1. rutile TiO2 (space group P42/mnm), vanadium (V, which isn't a vacancy) on Ti's site, charge 0, spin 1/2, about C2v symmetry, nucleus: V with 6 O at 1.73 to 2.16 Å, part of the defect and with the most spin: r2SCAN on HSE06 geometries (remark: transition-metal guests' couplings missed their lab check; its structure isn't quite that of the measured centre; the orbital term is left out, and may be large) A_iso(⁵¹V) -77.6 MHz, axial anisotropy (A_∥ − A_iso)/2 of the ⁵¹V hyperfine tensor -96.5 MHz
2. 4H-carborundum, complex formed by a substitutional Cl impurity at the C site and a substitutional vanadium impurity at the Si site, 4H polytype, charge +2, spin 1, on the quasi-cubic site of C and the quasi-cubic site of Si, about C3v symmetry, nucleus: V with 4 C at 1.98 to 2.41 Å and 1 Cl at 2.35 Å, part of the defect and with the most spin: DD-PBE0 on HSE06 geometries (remark: transition-metal guests' couplings missed their lab check; the orbital term is left out, and may be large) A_iso(⁵¹V) -97.9 MHz, axial anisotropy (A_∥ − A_iso)/2 of the ⁵¹V hyperfine tensor 39.0 MHz